1. NaCaTiCl6 in C2/c: r2SCAN+U+rVV10 magnetic moment at the Ti site 0.84 μB